First-principles data

With mBJ, we obtain for Sr3HfPb2O9 (Cmmm) (remark: doubtful) a hole effective mass (harmonic mean over directions) of 1.619 mₑ. With PET-OMAD-S (machine-learned potential), we obtain for NbTi2Si6 (C222) ([010] axis strained uniaxially by +1.5%) an E(ε) − E(0) of 2.441 meV/atom and a longitudinal stress in uniaxial tension (+) or compression (−) of 3.679 GPa. Calculations on CsSnClI2 (Pmmm) ([010] axis strained uniaxially by -0.5%) with PET-MAD-S 1.6 (machine-learned potential) yield an average volume per atom of 42.2 Å³/atom. With LDA, we obtain for FePt2Ni (P4/mmm) a net magnetic moment μ of 1.16 μ_B/atom.